gas-phase dissociative electron attachment e⁻ + Ta(NEt)F3 → Ta(NEt)F2⁻ + F | CCSD(T)//ωB97X-D3(BJ) (remark: not checked against measurements) | thermodynamic threshold energy at 0 K: 4.99 eV
α-cristobalite SiO2 (101) with silanol number α_OH = 4.9 nm⁻² (single silanols), V atom (in C9H22O4V; bonded to 4 O, and to O of the surface) of the adsorbed product of the step O-H* + VO(OiPr)3 → O-V(OH)(OiPr)3*, θ = 0.61 nm⁻² | HSE06 ΔSCF on r²SCAN+rVV10 geometries (remark: not checked against measurements; the product may have lower forms; less sure for a transition metal in a compound) | core-level V 2p3/2 binding-energy shift (relative to V bonded to 4 O in gaseous VO(OiPr)3): 1.07 eV
N_O point defect close to the interface of amorphous Al2O3 on amorphous InGa3Zn2O8, a-Al2O3 side, 5.2 Å from interface 1, site with 4 Al nearest neighbors | HSE06 (remark: one site in one model; this method missed its lab check) | thermodynamic transition level ε(0/-1) relative to the valence band maximum of amorphous InGa3Zn2O8: 2.24 eV | E_c − E(0/-1), amorphous InGa3Zn2O8: 0.62 eV | thermodynamic transition level ε(0/-1) relative to the valence band maximum of amorphous Al2O3: 1.88 eV | E_c − E(0/-1), amorphous Al2O3: 3.55 eV
reaction Al(C2H5)3* → Al(C2H5)2* + C2H5* on Al/Ni-terminated NiAl(110) precovered with 3.0 Me-amd per nm², 1.64 nm² cell, Me-amd: N,N'-dimethylacetamidinate | harmonic transition-state theory on RPBE//rev-vdW-DF2 (remark: the barrier may be too high, as the path starts above the reactants' lowest state; may be too fast, as any rise to the separated fragments isn't counted) | log10 of the reactive sticking coefficient at 300 °C, neglecting site blocking by the layer: -53.3
AlHBr2* → AlHBr* + Br* over the clean Al-terminated D023-ZrAl3(110) surface | r²SCAN+rVV10//rev-vdW-DF2 (remark: this method puts whole depositions too far uphill) | surface reaction energy ΔE, each adsorbate in its own cell: 0.17 eV
Rh(111) slab, initially bare, with O surface coverage of 16.1 atoms per square nanometre, reaction O(g) → O(surface), in-plane supercell area: 0.75 nm2 | rev-vdW-DF2//r²SCAN+rVV10 (remark: r2SCAN+rVV10 missed its lab check; r2SCAN+rVV10's magnetism here may be an artefact) | mean reaction energy between zero coverage and this coverage: -4.43 eV
gas-phase protolysis Al(CH3CH(CH3)O)(CH3)2 + CH3C(O)OH → Al(CH3CH(CH3)O)(CH3C(O)O)(CH3) + CH4 | ωB97X-D3(BJ) | ΔS_rxn at 298 K and 1 bar: -59.9 J/(mol K) | ΔZPE_rxn: 1.0 kJ mol⁻¹
α-alumina (space group R-3c, rhombohedral), aluminum-site zirconium neighboring aluminum-site calcium, ground-state configuration in each charge state | DD-r²SCAN (remark: the supercell may bias an open shell's anisotropy; not checked against measurements) | algebraically smallest eigenvalue of P_ij, the elastic dipole tensor, in the -1 charge state with E_F at the valence-band edge (positive if the crystal expands): 26.2 eV | middle of the three eigenvalues of the elastic dipole P, charge state q = -1, Fermi level pinned at the VBM, P > 0 for expansion: 52.8 eV | maximum eigenvalue of the elastic dipole tensor P_ij for q = -1 and E_F = E_VBM (positive = expansive): 52.8 eV
gas-phase dissociative electron attachment e⁻ + ScCl2(NHtBu) → ScCl2⁻ + NHtBu | B2GP-PLYP-D3(BJ)//ωB97X-D3(BJ) (remark: not checked against measurements) | thermodynamic threshold energy at 0 K: 2.78 eV
trimolybdenum silicide (Mo3Si) (space group Pm-3n, cubic), molybdenum-site rhodium | r2SCAN (remark: not checked against measurements) | defect formation energy of dissolved Rh, chemical potentials fixed by bulk Rh and bulk Mo: 0.70 eV
ditungsten carbide (W2C) (space group P-31m, trigonal), O at a vacancy trap on the C sublattice, most favorable of the nonequivalent C sites, O surrounded by 4 W and 2 C atoms | r2SCAN (remark: not checked against measurements; includes the vacancy's move to another kind of site) | binding energy of interstitial oxygen to the vacancy excluding ZPE (positive for attraction): 0.70 eV | binding energy E_b between the vacancy and the O interstitial (zero-point vibrations included, positive if binding is favourable): 0.69 eV
amorphous oxide of In and Zn in the atomic ratio 5:1, 12 Zn atoms, undefected host, quenched structure no. 5 | r2SCAN (remark: not checked against measurements; a learned potential made the glass) | average initial-state chemical shift in Zn 1s binding energy for the 9 sites that are 4-fold coordinated by oxygen, referenced to the mean over all zinc sites: 0.09 eV | average initial-state chemical shift in Zn 1s binding energy for the 3 sites that are 5-fold coordinated by oxygen, referenced to the mean over all zinc sites: -0.26 eV
reactant-side complex (gas-phase protolysis, PtF6 + CH3OH → Pt(CH3O)F5 + HF), triplet state | PBE0-D3(BJ)//ωB97X-D3(BJ) (remark: not checked against measurements; strong spin-orbit coupling is left out) | enthalpy at 298 K with respect to the infinitely separated reactants: -138.5 kJ mol⁻¹
4H-SiC (space group P63mc), vanadium (V, which isn't a vacancy) on Si's site next to a vacancy of C, 4H polytype, charge 0, spin 1/2, on the hexagonal site of C and the hexagonal site of Si, about Cs symmetry | DD-PBE0 on HSE06 geometries | net spin magnetization summed over all C sites: -0.04 electrons | net spin magnetization summed over all Si sites: -0.09 electrons | net spin magnetization summed over all V sites: 1.13 electrons
hydroxylated (-111)-oriented monoclinic HfO2 surface with 2.3 × 10¹⁴ terminal and 2.3 × 10¹⁴ bridging OH per cm², band of the Si-C stretch of CH2 bonded to C and Si (one mode per cell) at the reacting site after the step O-H* + Si(nPr)Cl3 → O-Si(nPr)Cl2* + HCl, slab model with a cell area of 1.3 nm² | r²SCAN+rVV10 (remark: such values missed their lab check in r2SCAN+rVV10; the product may have lower forms) | harmonic vibrational wavenumber ν̃: 735 cm-1 | harmonic frequency of the deuterated isotopologue (D replacing H): 668 cm-1
neutral aqueous hydrolysis of Ge(OGeH3)2(OH)–OGeH3 (a cluster mimicking GeO2) at the Ge–O bond, model with 3 extra explicit waters, reacting associatively in pure water | r²SCAN-D4/SMD//B3LYP-D4 (remark: this method missed its lab check) | ΔG_RC relative to isolated reactants (T = 25 °C): 4.7 kJ mol⁻¹ | ΔG‡(TS1) relative to separated reactants (Ge–O formation + 2 H transfers, 25 °C): 48.9 kJ mol⁻¹ | G_rel of the 1st intermediate (adduct, T = 25 °C, referenced to separated reactants): 28.9 kJ mol⁻¹ | relative free energy at 25 °C of the adduct formed as the second intermediate, with the sum of the isolated reactants set to zero: 27.9 kJ mol⁻¹ | free energy of the second transition state (Ge–O bond breaking) relative to the isolated reactants at 25 °C: 31.2 kJ mol⁻¹ | Gibbs free energy change from the separated reactants to the product complex at 25 °C: 11.9 kJ mol⁻¹